First-principles data

Formula, Symmetry, Case, Functional, Remark, Result
TiSi2 (titanium disilicide), No. 70, "free-standing (111) nanofilm (thickness 3.1 nm), a < b < c setting, 50 atomic planes, Si-terminated top and bottom, as-cut spacing of 0.28 Å to the next Si plane", PBEsol on rescaled r2SCAN geometries, this method missed its lab check on elements' work functions; partly reconstructed from the ideal cut, work function 4.98 eV
atomic F on the Al-terminated θ-CuAl2(001) surface, -, "1.4 F atoms/nm², most stable site", RPBE on rescaled rev-vdW-DF2 geometries, the same calculation in rev-vdW-DF2 missed its lab check on pure metals; not fully relaxed, "F adsorption energy, reference gaseous HF minus one-half H2, negative = exothermic -1.57 eV"
AuAl2 (purple plague), No. 225, "free-standing (110) nanofilm (thickness 1.06 nm), 5-layer slab", DFT (r2SCAN), -, geometry-optimised interlayer separation (layers 1 and 2 from the top) 2.107 Å; geometry-optimised interlayer separation (layers 2 and 3 from the top) 2.110 Å; geometry-optimised interlayer separation (layers 3 and 4 from the top) 2.110 Å
Ga2O3 (amorphous), -, "O atom (bonded to 3 Ga; 3.15 Å from the defect) (the higher in shift of 2 such) at an O vacancy holding two H (charge +2; as one H on metal and a hydroxyl; the missing O was bonded to 3 Ga; nearest metals Ga at 1.7 Å, Ga at 2.1 Å, Ga at 2.9 Å, Ga at 3.3 Å and Ga at 3.4 Å)", DFT (r2SCAN), "not checked against measurements; a learned potential made the glass; without the cell's charged background, about 0.2 eV higher per unit of positive charge; with the core hole its sign may differ", "ΔE_B(O 1s, initial state) with respect to the pristine-film O average 0.24 eV; initial-state O 1s core-level shift (CLS) from the same atom's binding energy in the pristine structure 0.23 eV"
diffusion of the pair of substitutional Cl and a vacancy on Si sites along the coincidence interface of tetragonal MoSi2(110) with β-Si3N4(0001), -, "3:1 coincidence cell, rotation angle 29.9°, Si3N4 strained by 3.1% and 2.8%", RPBE, the same calculation in r2SCAN missed its lab check; an idealized interface, segregation energy relative to the same defect in bulk MoSi2 (negative = favourable) -2.14 eV
monoclinic zirconium dioxide, -, "pair made of substitutional Sr on the Zr site and substitutional Cl on the O site, charge -2, spin 1/2, on the O site with 3 Zr at a mean 2.09 Å, about C1 symmetry, nucleus: Sr with 6 O at 2.28 to 2.52 Å and 1 Cl at 2.74 Å, part of the defect, 3.64 Å from the atom with the most spin", r2SCAN on HSE06 geometries, the isotropic part lacks core polarization, a_iso(⁸⁷Sr) 0.20 MHz; axial hyperfine constant b(⁸⁷Sr) (with A∥ = a + 2b) -0.09 MHz
O3 on the pristine SrO-terminated (001) surface of tetragonal SrTiO3, -, "coverage 0.83 per nm², reacted: split into O (on O and Sr) and O2 (on Sr), 1 O-O bond opened", r2SCAN+rVV10, the real surface's reconstruction is left out; other products may be lower, "reactive chemisorption energy, gas-phase reference (negative = exothermic) -2.04 eV"
HfZrO4, Pc, "Sr on Hf's site next to Ta on Hf's site, polar orthorhombic phase, Hf and Zr in alternate (001) planes, charge -2, spin 1/2, about C1 symmetry, nucleus: O with 1 Ta at 2.13 Å, 2 Zr at 2.17 to 2.20 Å and 1 Hf at 2.24 Å, 2.13 Å from the atom with the most spin", DD-PBE0 on HSE06 geometries, -, ¹⁷O A_iso 0.84 MHz; anisotropic ¹⁷O hyperfine coupling constant b (A∥ = a + 2b) -3.79 MHz; ¹⁷O quadrupole coupling constant 0.91 MHz; local spin population from Voronoi analysis 0.042 electrons
IrSi (iridium monosilicide), No. 62, "free-standing (001) nanofilm (thickness 1.26 nm), slab of 16 atomic layers cleaved to leave Si 0.89 Å above the underlying Ir plane on each face", DFT (r2SCAN), this method missed its lab check on elements' work functions, work function 4.89 eV
O vacancy near the Al2O3/In-terminated InP(001) interface, -, "1.1 Å into the amorphous Al2O3 from interface 1, the upper cation-terminated (001) face of InP against Al2O3, at a site bonded to 2 Al + 1 In, Fermi level at the VBM of InP, against O2 molecules", hybrid DFT (HSE06), one site in one model; not checked against measurements, "formation energy, charge state +1 3.21 eV; formation energy, charge state 0 4.37 eV"
gaseous V(tBu)Cl3⁺, -, "triplet, rearranged, cation of: (tert-butyl)trichlorovanadium", ωB97X-D3(BJ), -, shortest V–Cl interatomic distance 2.126 Å
bare Pt(111), -, "ordered monolayer of the phosphonic acid C4H11O3P (R-PO(OH)2 → RPO3* + H2, R = butyl), 3.75 molecules per nm², 1 per cell", rev-vdW-DF2, this kind of calculation missed its lab check; such changes were mostly too negative, work function difference (coated minus uncoated) -1.43 eV
GaN (gallium nitride), -, "pair made of substitutional Mn on the Ga site and substitutional In on the Ga site, charge +1, spin 3/2, about C1 symmetry, nucleus: Ga with 4 N at 1.93 to 2.00 Å, 3.15 Å from the atom with the most spin", DD-PBE0 on HSE06 geometries, the isotropic part lacks core polarization, A_iso(⁶⁹Ga) 19.9 MHz; dipolar hyperfine coupling T(⁶⁹Ga) (A∥ = A_iso + 2T) 1.09 MHz
atomic F on the Si/Ti-terminated Ti5Si3(0001) surface, -, "2.1 F atoms/nm², most stable site", RPBE on rescaled rev-vdW-DF2 geometries, the same calculation in rev-vdW-DF2 missed its lab check on pure metals; not fully relaxed, "F adsorption energy, reference gaseous HF minus one-half H2, negative = exothermic -2.22 eV"
ordered GeSe0.75S0.25, No. 2, "interstitial Na, alloy with ordered site occupancies", r2SCAN+rVV10, -, "nearest-neighbour distance d_NN of Na (neighbour: S), charge +1 2.50 Å"
extra Ir atom in H-free amorphous silicon oxycarbide with 9% C, -, "q = -1, midgap Fermi level, mean over the most stable site in each supercell", HSE06 on r2SCAN geometries, not checked against measurements; the glass is a bond-switching model; the glass settled further in some cells, solution energy relative to an isolated Ir atom -2.56 eV